rhombohedral In3O7P [R3m] by r2SCAN -> mean Bader basin volume (In) 13.2 Å³, mean Bader basin volume (P) 2.8 Å³, mean Bader basin volume (O) 15.8 Å³
monoclinic CaNi3P2 [C2/m] by r2SCAN -> mean Bader basin volume (Ca) 11.7 Å³, mean Bader basin volume (Ni) 11.8 Å³, mean Bader basin volume (P) 16.6 Å³
CuGa3P2Se2 [P-4m2] by r2SCAN -> mean Bader basin volume (Cu) 15.0 Å³, mean Bader basin volume (Ga) 14.8 Å³, mean Bader basin volume (P) 26.0 Å³, mean Bader basin volume (Se) 28.3 Å³
monoclinic C9H15GdO12 [Cc] by r2SCAN+rVV10 -> mean Bader basin volume (Gd) 13.7 Å³, mean Bader basin volume (H) 2.4 Å³, mean Bader basin volume (C) 8.1 Å³, mean Bader basin volume (O) 15.1 Å³
HfRhIn [P-62m] by r2SCAN -> mean Bader basin volume (Hf) 14.5 Å³, mean Bader basin volume (Rh) 21.7 Å³, mean Bader basin volume (In) 19.0 Å³
ScAuIn [P-62c] by r2SCAN -> mean Bader basin volume (Sc) 11.9 Å³, mean Bader basin volume (Au) 27.5 Å³, mean Bader basin volume (In) 21.7 Å³
C17H16Br2N2O2Zn [P-1] by r2SCAN+rVV10 -> mean Bader basin volume (N) 12.0 Å³, mean Bader basin volume (H) 6.5 Å³, mean Bader basin volume (Zn) 10.9 Å³, mean Bader basin volume (C) 9.2 Å³, mean Bader basin volume (O) 15.0 Å³, mean Bader basin volume (Br) 36.8 Å³
hexagonal ordered Rb2.5Li0.5Bi [P6_3/mmc] by r2SCAN+rVV10 -> mean Bader basin volume (Rb) 37.0 Å³, mean Bader basin volume (Li) 5.2 Å³, mean Bader basin volume (Bi) 88.5 Å³
tetragonal Ag2Si2Sr [I4/mmm] by r2SCAN -> mean Bader basin volume (Sr) 18.2 Å³, mean Bader basin volume (Ag) 20.8 Å³, mean Bader basin volume (Si) 20.6 Å³
monoclinic C7H7Cl2N [P2_1/c] by r2SCAN+rVV10 -> mean Bader basin volume (C) 9.4 Å³, mean Bader basin volume (H) 6.1 Å³, mean Bader basin volume (N) 15.4 Å³, mean Bader basin volume (Cl) 28.5 Å³
tetragonal GeIn2La [P4/mmm] by r2SCAN -> mean Bader basin volume (La) 22.7 Å³, mean Bader basin volume (In) 25.9 Å³, mean Bader basin volume (Ge) 26.8 Å³
tetragonal Hf5NbSi4 [P4/m] by r2SCAN -> mean Bader basin volume (Hf) 15.3 Å³, mean Bader basin volume (Nb) 18.4 Å³, mean Bader basin volume (Si) 20.2 Å³
monoclinic Ag2LaSe4Sn [P2/m] by r2SCAN+rVV10 -> mean Bader basin volume (Ag) 19.7 Å³, mean Bader basin volume (La) 21.4 Å³, mean Bader basin volume (Sn) 20.9 Å³, mean Bader basin volume (Se) 28.2 Å³
orthorhombic In4Pd5Sr2 [Fmmm] by r2SCAN -> mean Bader basin volume (Sr) 20.5 Å³, mean Bader basin volume (Pd) 24.2 Å³, mean Bader basin volume (In) 22.1 Å³
MgZnSeS [P3m1] by r2SCAN -> mean Bader basin volume (Mg) 6.4 Å³, mean Bader basin volume (Zn) 14.3 Å³, mean Bader basin volume (Se) 38.7 Å³, mean Bader basin volume (S) 31.7 Å³
Ba7LaRh3 [R3m] by r2SCAN+rVV10 -> mean Bader basin volume (Ba) 44.9 Å³, mean Bader basin volume (La) 41.8 Å³, mean Bader basin volume (Rh) 39.3 Å³